PBEsol run on AlGaNi in F-43m finished: single-crystal elastic constant C44 = 51.51 GPa, polarization-averaged intraband plasma energy = 8.208 eV, orientationally averaged ρλ figure of merit = 7.119 10⁻¹⁶ Ω m², Voigt-Reuss-Hill Poisson ratio ν_VRH = 0.324, aggregate compressional wave velocity VP = 5.676 km s⁻¹, transverse sound velocity vt of the polycrystalline aggregate = 2.897 km s⁻¹